First-principles data

r2SCAN gives Lu3ScO6 (R-3) a density ρ of 8.27 g/cm3, a formation energy with respect to competing phases of -1 meV per atom and a cohesive energy of 7.27 eV atom⁻¹.
r2SCAN gives TiSi2O6 (Fdd2) a density ρ of 2.17 g/cm3, a formation energy with respect to competing phases of 67 meV per atom and a cohesive energy of 6.51 eV atom⁻¹.
r2SCAN gives Na2PbP4O12 (Cmme) a density ρ of 3.75 g/cm3, a formation energy with respect to competing phases of 41 meV per atom and a cohesive energy of 5.03 eV atom⁻¹.
r2SCAN predicts that CaScAs2 (R-3m) (without spin polarization) has a density ρ of 4.17 g/cm3, a cohesive energy of 4.27 eV atom⁻¹ and a total density of states (TDOS) at E_F of 0.52 per eV per atom.
r²SCAN+U predicts that Na2FeVO4 (P2/m) has a density ρ of 4.28 g/cm3 and a formation energy with respect to competing phases of 23 meV per atom.
r2SCAN predicts that SmHg2 (P6/mmm) has a density ρ of 12.38 g/cm3 and a total density of states (TDOS) at E_F of 0.573 per eV per atom.
r2SCAN gives Li3Ca3SbAs2 (P-62m) a density ρ of 3.46 g/cm3, a formation energy with respect to competing phases of 4 meV per atom and a cohesive energy of 3.33 eV atom⁻¹.
r²SCAN+U predicts that åkermanite-type Sr2CoSi2O7 has a density ρ of 4.01 g/cm3 and a formation energy with respect to competing phases of -17 meV per atom.
In the lab, AgAsS2 (smithite, C2/c) shows a density of 4.88 g/cm³. r2SCAN gives AgAsS2 (Cc) a density ρ of 4.78 g/cm3, a formation energy with respect to competing phases of 22 meV per atom and a cohesive energy of 3.07 eV atom⁻¹.
r2SCAN gives W3MoB4 (Amm2) a density ρ of 13.87 g/cm3, a formation energy with respect to competing phases of 9 meV per atom, a cohesive energy of 7.19 eV atom⁻¹ and a total density of states (TDOS) at E_F of 0.40 per eV per atom.
PBE gives NbIr2B2 (Cc) (without spin polarization) a density ρ of 14.17 g/cm3, a cohesive energy of 7.33 eV atom⁻¹ and a total density of states (TDOS) at E_F of 0.41 per eV per atom.
r²SCAN+U predicts that Cs3FeO4 (P2_12_12_1) has a density ρ of 4.82 g/cm3 and a formation energy with respect to competing phases of -10 meV per atom.
r2SCAN predicts that CrOsP (Pnma) has a density ρ of 11.14 g/cm3, a formation energy with respect to competing phases of -60 meV per atom and a cohesive energy of 5.44 eV atom⁻¹.
r2SCAN predicts that Sr2TaVO6 (Fm-3m) has a density ρ of 6.70 g/cm3, a formation energy with respect to competing phases of -26 meV per atom, a cohesive energy of 6.53 eV atom⁻¹ and a total density of states (TDOS) at E_F of 0.17 per eV per atom.
r2SCAN gives Na2InSbS4 (R-3m) a density ρ of 3.89 g/cm3 and a formation energy with respect to competing phases of 36 meV per atom.
r2SCAN gives Na2FeO3 (C2/m) a density ρ of 3.92 g/cm3 and a cohesive energy of 4.20 eV atom⁻¹.